Calculated properties

Q: What does DFT (r2SCAN) give for AlGe (space group Imm2, no. 44)?
A: The density of states at the Fermi level is 0.19 per eV per atom.

Task: estimate the r2SCAN+rVV10 result for Au2Bi3 (space group C2/c).
Answer: density of states at the Fermi level 0.43 per eV per atom

Q: What does DFT (r2SCAN) give for CaMgAg2Ga2 (space group P-3m1)?
A: The density of states at the Fermi level is 0.37 per eV per atom.

Task: estimate the DFT (r2SCAN) result for Al2Pd5Sc (space group I4/mmm, no. 139).
Answer: density of states at the Fermi level 0.23 per eV per atom

Task: estimate the DFT (r2SCAN) result for GaSm3C (space group Pm-3m, no. 221).
Answer: density of states at the Fermi level 0.25 per eV per atom

Task: estimate the DFT (r2SCAN) result for ZnIrHf (space group Cmcm, no. 63).
Answer: density of states at the Fermi level 0.34 per eV per atom

Q: What does DFT (r2SCAN) give for ScRh2IrB (space group P4/mmm)?
A: The density of states at the Fermi level is 0.59 per eV per atom.

Q: What does DFT (r2SCAN) give for ScYb2SbO6 (space group P21/c, no. 14)?
A: The density of states at the Fermi level is 0.44 per eV per atom.

Q: What does DFT (r2SCAN) give for NbZnSr2O6 (space group C2/m, no. 12)?
A: The density of states at the Fermi level is 0.30 per eV per atom.

Q: What does DFT (r2SCAN) give for Ni2SrSb2 (space group I4/mmm, no. 139)?
A: The density of states at the Fermi level is 0.46 per eV per atom.

Task: estimate the DFT (r2SCAN) result for Ba3Ga4Ge2 (space group C2/m).
Answer: density of states at the Fermi level 0.39 per eV per atom

Q: What does DFT (r2SCAN) give for Zn2PdSc3 (space group P-3m1, no. 164)?
A: The density of states at the Fermi level is 0.63 per eV per atom.

Task: estimate the DFT (r2SCAN) result for PtRu5Sc6 (space group Cmmm, no. 65).
Answer: density of states at the Fermi level 0.54 per eV per atom

Task: estimate the DFT (r2SCAN) result for ScMgPd2Ga2 (space group P-3m1).
Answer: density of states at the Fermi level 0.44 per eV per atom

Task: estimate the DFT (r2SCAN) result for PtPdIr (space group P3m1, no. 156).
Answer: density of states at the Fermi level 1.52 per eV per atom

Q: What does DFT (r2SCAN) give for PdIrLaAs2 (space group P4/nmm, no. 129)?
A: The density of states at the Fermi level is 0.38 per eV per atom.

Q: What does DFT (r2SCAN) give for Ba2Al7Sn (space group P-4m2)?
A: The density of states at the Fermi level is 0.22 per eV per atom.

Q: What does DFT (r2SCAN) give for Hf3TiN (space group C2/m)?
A: The density of states at the Fermi level is 0.96 per eV per atom.

Task: estimate the DFT (r2SCAN) result for Mo6GeSi (space group Pm-3, no. 200).
Answer: density of states at the Fermi level 0.45 per eV per atom

Task: estimate the r2SCAN+U result for RuCu3O6 (space group R-3, no. 148).
Answer: density of states at the Fermi level 0.25 per eV per atom

Q: What does DFT (r2SCAN) give for Ga4CuY5 (space group P4/mmm, no. 123)?
A: The density of states at the Fermi level is 0.59 per eV per atom.

Task: estimate the DFT (r2SCAN) result for Hf2As2TeS (space group Imm2, no. 44).
Answer: density of states at the Fermi level 0.083 per eV per atom

Task: estimate the DFT (r2SCAN) result for Pd14VMg (space group P4/mmm, no. 123).
Answer: density of states at the Fermi level 1.09 per eV per atom

Task: estimate the DFT (r2SCAN) result for AuNi4Pu (space group F-43m, no. 216).
Answer: density of states at the Fermi level 0.54 per eV per atom

Q: What does DFT (r2SCAN) give for RhNi2Ca2 (space group Immm, no. 71)?
A: The density of states at the Fermi level is 0.42 per eV per atom.

Q: What does DFT (r2SCAN) give for AuCu4La2Ge3 (space group P-4m2, no. 115)?
A: The density of states at the Fermi level is 0.37 per eV per atom.

Task: estimate the DFT (r2SCAN) result for GaPdBa (space group Pbcm, no. 57).
Answer: density of states at the Fermi level 0.39 per eV per atom

Task: estimate the DFT (r2SCAN) result for Ca2Fe2Si2N (space group C2/m).
Answer: density of states at the Fermi level 0.36 per eV per atom

Task: estimate the DFT (r2SCAN) result for ScAu (space group Pnma).
Answer: density of states at the Fermi level 0.89 per eV per atom

Task: estimate the DFT (r2SCAN) result for Pd5YLaSi2 (space group P4/mmm, no. 123).
Answer: density of states at the Fermi level 0.34 per eV per atom

Task: estimate the DFT (r2SCAN) result for LaRhGe2 (space group Cmcm).
Answer: density of states at the Fermi level 0.44 per eV per atom

Q: What does DFT (r2SCAN) give for InRh5Y2B2 (space group P4/mbm, no. 127)?
A: The density of states at the Fermi level is 0.31 per eV per atom.